Formula & Space group & System & Functional & Shortest Si-Si distance (among the unstrained crystal's neighbours, at the highest stress) [Å] & Longest Si-Si distance (among the unstrained crystal's neighbours, at the highest stress) [Å] & Shortest Si-As distance (among the unstrained crystal's neighbours, at the highest stress) [Å] & Longest Si-As distance (among the unstrained crystal's neighbours, at the highest stress) [Å] \\
\hline
Si & Fd-3m & ordered substitutional alloy with As occupying 1/16 of the Si sites, neutral Si15As cell of symmetry F-43m, in shear on (111) along [11-2], other stresses relaxed & r²SCAN & 2.33 & 2.42 & 2.4 & 2.50 \\